r²SCAN predicts that GaTaO4 [Pna21] has a vibrational free energy at 50 K of 71 meV per atom, a vibrational free energy at 100 K of 70 meV per atom, a vibrational free energy at 200 K of 62 meV per atom, a vibrational free energy at 298 K of 47 meV per atom, a vibrational free energy at 600 K of -34 meV per atom and a vibrational free energy at 1000 K of -196 meV per atom.
r2SCAN+U predicts that TiMn<sub>2</sub>O<sub>6</sub> [P-31m] has a vibrational free energy at 50 K of 79 meV per atom, a vibrational free energy at 100 K of 78 meV per atom, a vibrational free energy at 200 K of 74 meV per atom, a vibrational free energy at 298 K of 63 meV per atom, a vibrational free energy at 600 K of -4 meV per atom and a vibrational free energy at 1000 K of -147 meV per atom.
r2SCAN+rVV10 gives Cu(OH)F [P21/c] a vibrational free energy at 50 K of 122 meV per atom, a vibrational free energy at 100 K of 121 meV per atom, a vibrational free energy at 200 K of 113 meV per atom, a vibrational free energy at 298 K of 98 meV per atom, a vibrational free energy at 600 K of 23 meV per atom and a vibrational free energy at 1000 K of -126 meV per atom.
r²SCAN predicts that Ga<sub>5</sub>AgSe<sub>8</sub> [C2] has a vibrational free energy at 50 K of 28 meV per atom, a vibrational free energy at 100 K of 22 meV per atom, a vibrational free energy at 200 K of 0.0 meV per atom, a vibrational free energy at 298 K of -34 meV per atom, a vibrational free energy at 600 K of -179 meV per atom and a vibrational free energy at 1000 K of -432 meV per atom.
r2SCAN+rVV10 predicts that HfGeTe4 [Cmc21] has a vibrational free energy at 50 K of 21 meV per atom, a vibrational free energy at 100 K of 14 meV per atom, a vibrational free energy at 200 K of -13 meV per atom, a vibrational free energy at 298 K of -51 meV per atom, a vibrational free energy at 600 K of -214 meV per atom and a vibrational free energy at 1000 K of -489 meV per atom.
r2SCAN+rVV10 predicts that Hg2CdS3 [Cc] has a vibrational free energy at 50 K of 26 meV per atom, a vibrational free energy at 100 K of 18 meV per atom, a vibrational free energy at 200 K of -10 meV per atom, a vibrational free energy at 298 K of -49 meV per atom, a vibrational free energy at 600 K of -210 meV per atom and a vibrational free energy at 1000 K of -484 meV per atom.
r2SCAN+rVV10 predicts that InSe [Pmmn] has a vibrational free energy at 50 K of 19 meV per atom, a vibrational free energy at 100 K of 11 meV per atom, a vibrational free energy at 200 K of -18 meV per atom, a vibrational free energy at 298 K of -60 meV per atom, a vibrational free energy at 600 K of -231 meV per atom and a vibrational free energy at 1000 K of -518 meV per atom.
r²SCAN predicts that Al<sub>4</sub>Y<sub>2</sub>Sr<sub>6</sub>O<sub>15</sub> [C2] has a vibrational free energy at 50 K of 63 meV per atom, a vibrational free energy at 100 K of 61 meV per atom, a vibrational free energy at 200 K of 49 meV per atom, a vibrational free energy at 298 K of 30 meV per atom, a vibrational free energy at 600 K of -67 meV per atom and a vibrational free energy at 1000 K of -250 meV per atom.